Calculated properties

We ran r2SCAN on the LaNi6Cr7O18(02-21) surface [R-3] (remark: may be polar) and found that its surface formation energy is 1.58 J m⁻².
We ran r2SCAN on the CaFe2O4-type BaGd2O4(100) surface and found that its surface formation energy is 0.93 J m⁻².